Calculated properties

1. non-crystalline In–Ga–Zn oxide with [In]:[Ga]:[Zn] = 3:1:1, O atom (bonded to 2 In and 1 Zn; 3.83 Å from the defect) at an O vacancy (charge +2; the missing O was bonded to 4 In; nearest metals In at 2.4 Å, Ga at 2.4 Å, In at 2.6 Å, In at 2.7 Å and In at 2.7 Å): HSE06 on r2SCAN geometries (remark: such values missed their lab check; a learned potential made the glass; the structure isn't a minimum in HSE06) ¹⁷O quadrupolar coupling constant C_Q 5.33 MHz
2. the gas-phase dissociative electron attachment e⁻ + W(CO)4(SMe2) → W(CO)3(SMe2)⁻ + CO: r2SCAN-D4//ωB97X-D3(BJ) (remark: not checked against measurements) 0 K thermochemical limit for the reaction 0.72 eV